| Compound | Symmetry | Case | Functional | Result |
|---|---|---|---|---|
| trigonal Al2 Ru1(10-10) surface | P-3m1 | 19.8 Å thick layer | GGA-PBE | density of states N(E) averaged over approximately E<sub>F</sub> ± 0.2 eV 0.603 states/eV per atom |
| Nb3 Sn1 | - | (111)-cut slab, thickness ≈ 7 Å, Ga substituted for the outermost Sn | GGA-PBE | density of states N(E) averaged over approximately E<sub>F</sub> ± 0.2 eV 1.312 states/eV per atom |
| trigonal Al1 As2 In1 | P-3m1 | - | DFT-LDA | density of states N(E) averaged over approximately E<sub>F</sub> ± 0.2 eV 0.396 states/eV per atom; ⟨v<sub>F</sub>⟩ 6.586 10⁵ m/s |
| NbSiAs | P4/nmm | (100) surface, 5.2 Å film | r²SCAN | density of states N(E) averaged over approximately E<sub>F</sub> ± 0.2 eV 0.691 states/eV per atom |